[r2SCAN+U] Mo3Fe2NaO12 [P-1]: formation energy from the elements = -1.9 eV/atom
[HSE06] Cu3KO2 [C2/c]: calculated band gap = 2.8 eV
[GGA-PBE] ZrMgF6 [Fm-3m]: average volume per atom = 16 A^3/atom
[r²SCAN] Ga2Pd3Ba [Imma]: magnetic moment = 0.0 μ_B/atom